- a-Ga-Zn-O (cation ratio Ga:Zn = 1:1), Ga atom (bonded to 4 O; 3.84 Å from the defect) at an O vacancy holding one H (charge +1; as H on metal; the missing O was bonded to 3 Ga; nearest metals Ga at 1.7 Å, Ga at 2.0 Å, Ga at 2.7 Å, Zn at 3.2 Å and Zn at 3.2 Å): r2SCAN meta-GGA (remark: such values missed their lab check; a learned potential made the glass) ⁷¹Ga quadrupole coupling C_Q (eQV_zz/h) 18.6 MHz, η_Q 0.80
- non-crystalline InGaZnO4 formed by cooling at 3 kelvin per picosecond, In atom (bonded to 5 O; 3.98 Å from the defect) at an O vacancy (charge 0; the missing O was bonded to 2 In, 1 Ga and 1 Zn; nearest metals Zn at 1.5 Å, In at 1.9 Å, Ga at 2.1 Å, In at 3.0 Å and Ga at 3.6 Å): r2SCAN meta-GGA (remark: such values missed their lab check, which had only other elements; a learned potential made the glass; includes a lasting rearrangement of the glass) ¹¹⁵In NQCC (C_Q) 338 MHz, η_Q 0.32
- (Mg, Ta)-codoped w-AlN with Mg on 25% and Ta on 12.5% of cation sites, (0001) film at +3% biaxial strain, one quasi-random Al30Mg12Ta6N48 cell: r2SCAN+rVV10 cell volume per cation 23.15 Å^3, axial ratio 1.469, internal parameter u averaged over the cell 0.4025, mean in-plane stress (tensile positive) 8.1 GPa
- isolated neutral Ti–Pb atom pair, lowest electronic state found, positive if the Pb end is positive: scalar-relativistic r2SCAN electric dipole moment at an internuclear distance of 0.7 Å -2.66 D, electric dipole moment at an internuclear distance of 0.8 Å -2.47 D, electric dipole moment at an internuclear distance of 0.9 Å -2.65 D, electric dipole moment at an internuclear distance of 1 Å -3.23 D, electric dipole moment at an internuclear distance of 1.1 Å -5.83 D, electric dipole moment at an internuclear distance of 1.2 Å -6.41 D
- adsorbate-free Mo (110) facet, surface Mo atom (bonded to 2 H and 10 Mo, and to Si of the adsorbate; 0.1 Å above the adsorbate-free surface's top heavy atom) beside reacted trisilylamine (split into H7NSi3 (on Mo) and 2 × H (on Mo)), coverage 0.89 per nm²: PBEsol ΔSCF on r2SCAN+rVV10 geometries (remark: its lab check passed, but had no case like this; other products may be lower) Mo 3d5/2 BE (vs. E_F, one-point calibration to experiment) 227.75 eV, Mo 3d5/2 CLS relative to the substrate component -0.15 eV
- MgCp2 adsorbed on amorphous Al2O3 with 7.2 OH per nm², coverage 0.90 per nm², intact: r2SCAN+rVV10 (remark: partly dissociated, with a bond stretched by over 18%; one small patch, and a learned potential made the glass; the surface is metastable, as it has a lower form; a bond of the surface opens) shortest interfacial Mg-O bond, adsorbate Mg to substrate O 2.03 angstrom, shortest interfacial C-Al bond, adsorbate C to substrate Al 2.08 angstrom, maximum adsorption-induced Mg–C bond length change 2.138 angstrom, largest change in C-C bond length on adsorption -0.040 angstrom, maximum adsorption-induced C–H bond length change 0.010 angstrom
- scission of the Si-N bond of Si(NH2)F2-NHSiH3 (a Si3N4 model cluster) by OH⁻ in aqueous solution, 3 further explicit waters, etchant at 1 mol/L, associative path: LC-ωPBE-D3(BJ)/SMD//B3LYP-D4 (remark: this method missed its lab check; the change with temperature is unreliable; ωB97M-V's Si-N barriers are far below those from measured etch rates) per-bond log10 TST rate (rate in s⁻¹) for 1 M etchant at T = 80 °C 3.8
- amorphous Ga2O3, Ga atom (neighbours O at 1.82, 1.84, 1.84 and 1.87 Å; nearest metal Ga at 3.06 Å; 4.54 Å from the defect) at an O vacancy (charge +1; the missing O was bonded to 3 Ga; nearest metals Ga at 1.7 Å, Ga at 2.5 Å, Ga at 2.6 Å, Ga at 3.6 Å and Ga at 3.6 Å): HSE06 on r2SCAN geometries (remark: a learned potential made the glass; this form is never the stable one in HSE06) s contribution to the local spin moment in the PAW sphere 0.003 electrons, p contribution to the atom's net spin in its projector augmented-wave (PAW) sphere 0.002 electrons, n_d↑ − n_d↓ in the atom's PAW sphere 0.001 electrons
- surface reaction CH3NH_ads → CH3_ads + NH_ads on NbSi2(10-12), Si termination: rev-vdW-DF2 (remark: this method missed its lab check; the surface itself rearranges) activation energy (E_a) relative to the adsorbed reactant state 2.21 eV
- amorphous phase of In-Ga-Zn-O with 5:1:3 cation stoichiometry, O atom (bonded to 3 In and 1 Zn; 3.39 Å from the defect) at an O vacancy (charge 0; the missing O was bonded to 3 In and 1 Zn; nearest metals In at 1.7 Å, In at 1.8 Å, In at 2.7 Å, Zn at 2.7 Å and In at 3.6 Å): r2SCAN meta-GGA (remark: such values missed their lab check; a learned potential made the glass; the sign means little, as η is near 1) ¹⁷O QCC (C_Q) 2.23 MHz, η_Q 0.93
- amorphous In-Zn oxide (In:Zn = 1:5), O atom (neighbours Zn at 1.99 Å (which has 3 O), Zn at 2.03 Å (4 O), Zn at 2.06 Å (4 O), In at 2.24 Å (6 O); 2.49 Å from the defect) with the most spin in its sphere at interstitial H (charge 0; as H on metal; nearest metals Zn at 1.7 Å, Zn at 1.7 Å, In at 2.8 Å, Zn at 3.0 Å and In at 3.0 Å): HSE06 on r2SCAN geometries (remark: a learned potential made the glass; the structure isn't a minimum in HSE06; this form is never the stable one in HSE06) ¹⁷O a_iso -14.0 MHz, smallest-magnitude principal value of the ¹⁷O hyperfine tensor 36.0 MHz, intermediate-magnitude principal value of the ¹⁷O hyperfine tensor 37.0 MHz, principal ¹⁷O hyperfine coupling constant of largest magnitude -116 MHz
- free-standing (110) slab of tetragonal (P42/nmc) Hf0.5Zr0.5O2 with 6 cation layers, indexed on a 3.6 × 3.6 × 5.2 Å cell, Hf and Zr in alternate planes, with 1 × (O added as a peroxide) on each face per 26 Å² cell: r2SCAN+rVV10 (remark: the same calculation in HSE06 missed its lab check; it may have no barrier to the lower form; only metastable; the k-mesh can miss a band edge) IP (bulk VBM, higher-vacuum-level side) 8.00 eV, ionization energy from the bulk VBM at the surface with the lower vacuum level 7.92 eV
- H2S adsorbate on the clean (110) surface of niobium, coverage 0.81 per nm², intact: r2SCAN+rVV10 (remark: at best metastable, as a reacted form is lower in r2SCAN+rVV10) net charge of the adsorbed species by Bader partitioning -0.34 e, work function change upon adsorption -0.52 eV
- monoclinic HfO2 (P21/c), W on Hf's site, charge -1, spin 3/2, about C1 symmetry, nucleus: O with 2 Hf at 2.03 to 2.11 Å and 1 W at 2.11 Å, 2.11 Å from the atom with the most spin: r2SCAN on HSE06 geometries (remark: in a test radical the isotropic part was over 25% off the all-electron value) a_iso(¹⁷O) -1.16 MHz, oxygen-17 anisotropic hyperfine constant b, defined by A∥ = a + 2b 1.16 MHz
- β-Si3N4(0001) with 6.0 OH and 6.0 NH per nm², etch step (*N)2(*NH)Si(OH) + HF(g) → (*N)2SiF(OH)···*NH2 (HF adding across the Si-N back bond (to *NH), with a neighbouring group of the surface as the proton's relay), 1.50 nm² cell: transition-state theory on HSE06-D3(BJ)//r2SCAN+rVV10 with a ωB97M-V cluster correction (remark: r2SCAN+rVV10 missed its lab check on barriers; the surface is metastable, as it has a lower form) log₁₀ of the barrier-crossing rate (s⁻¹ per free site) from the gas phase at 25 °C and 1 Torr -9.8, log₁₀ of the barrier-crossing rate (s⁻¹ per free site) from the gas phase at 250 °C and 1 Torr -4.6, log₁₀ of the barrier-crossing rate (s⁻¹ per free site) from the gas phase at 600 °C and 1 Torr -1.9, log₁₀ of the surface reaction rate constant k (s⁻¹) from the adsorbed state at 25 °C -6.3, log₁₀ of the surface reaction rate constant k (s⁻¹) from the adsorbed state at 250 °C 1.7, log₁₀ of the surface reaction rate constant k (s⁻¹) from the adsorbed state at 600 °C 6.0
- a-In-Zn-O (cation ratio In:Zn = 1:3), O atom (bonded to 1 In and 2 Zn; to 1 In and 3 Zn without the defect; 2.95 Å from the defect) at an O vacancy holding one H (charge -1; as H on metal; the missing O was bonded to 1 In and 3 Zn; nearest metals Zn at 1.5 Å, Zn at 2.0 Å, Zn at 2.1 Å, In at 2.1 Å and In at 3.5 Å): LAK on r2SCAN geometries (remark: such values missed their lab check; a learned potential made the glass; it may ionize in a larger cell; metals trap two of the electrons, and in HSE06 such forms are almost never as stable as charge +1) ¹⁷O QCC (C_Q) -2.86 MHz